First-principles data

Task: estimate the r2SCAN result for tetragonal Ga₄InIr₅ (P4/mmm).
Answer: DOS at the Fermi level (SOC included) 0.28 per eV per atom

Task: estimate the r2SCAN result for tetragonal Y₂VO₈As (I4̄m2).
Answer: elastic stiffness C11 250 GPa, elastic stiffness C12 44.7 GPa, elastic stiffness C13 90.9 GPa, elastic stiffness C33 326 GPa, elastic stiffness C44 57.2 GPa and elastic stiffness C66 18.5 GPa

Task: estimate the r2SCAN+rVV10 result for C11H9F3RuS (P-1).
Answer: electron DOS mass m_de 13 m_0, N_c at 300 K 1.1e+21 cm⁻³, energy separation between the two lowest conduction bands 0.00 eV, hole mass 9.2 m_0, hole density-of-states effective mass 8.5 m_0 and effective density of states for holes at T = 300 K 6.2e+20 cm⁻³

Task: estimate the r2SCAN result for ThMg3Rh4 (R-3m).
Answer: reflectance at 450 nm 57 %, reflectance at 550 nm 57 %, reflectance at 633 nm 54 % and reflectance at 650 nm 54 %

Q: What does r2SCAN + SOC give for tetragonal PtFeTi₂Sb₂ (I4̄2d)?
A: The r²SCAN bandgap including SOC is 1.00 eV.

Task: estimate the HSE06 result for orthorhombic VRb₂F₆ (Immm).
Answer: theoretical energy band gap 3.3 eV

Task: estimate the r2SCAN result for orthorhombic Ir₆RhCo₅ (Immm).
Answer: largest sphere-integrated spin magnetisation 2.14 Bohr magnetons

Q: What does r2SCAN give for cubic ZnNi₄Hf (F4̄3m)?
A: The imaginary part of the dielectric constant due to interband transitions at 0.5 eV is 137, the imaginary part of the dielectric constant due to interband transitions at 0.75 eV is 58, the imaginary part of the dielectric constant due to interband transitions at 1 eV is 43, the imaginary part of the dielectric constant due to interband transitions at 1.25 eV is 47, the imaginary part of the dielectric constant due to interband transitions at 1.5 eV is 34 and the imaginary part of the dielectric constant due to interband transitions at 2 eV is 16.

Q: What does r2SCAN+rVV10 give for trigonal GaBaSb (P3m1)?
A: The atomic volume is 32 Å3/atom.

Task: estimate the r2SCAN+rVV10 shifted to the HSE06 gap result for monoclinic URb₂Te₂Se (C2/m).
Answer: theoretical onset–gap separation (E_onset − E_gap) 0.03 eV, energy at which direct absorption first reaches 10 per micrometre 2.02 eV, direct optical absorption coefficient α at λ = 589 nm 75 per μm and maximum theoretical PV efficiency for a 0.5-micrometer-thick absorber (direct absorption only) 21.0 %

Q: What does r2SCAN give for rhombohedral AgCu₈Ca₃ (R3m)?
A: The bare Drude plasma energy is 4.06 eV, the smallest eigenvalue of the unscreened plasma frequency tensor is 3.86 eV, the lowest volume plasmon energy E_p is 9.53 eV, the −Re(ε)/Im(ε) at a wavelength of 633 nm is 0.94, the α_s (opaque sample) is 28 % and the visible light transmission (VLT) through a 10 nm film is 40 %.

Task: estimate the r2SCAN result for orthorhombic RaOHCl (Pnma).
Answer: main component V_zz of the EFG tensor at Ra 10.4 ×10²¹ V/m², EFG asymmetry parameter η at the Ra site 0.39, main component V_zz of the EFG tensor at O 13.5 ×10²¹ V/m², EFG asymmetry parameter η at the O site 0.01, magnitude of C_Q(O) 8.35 MHz and highest-frequency O NQR line 2.50 MHz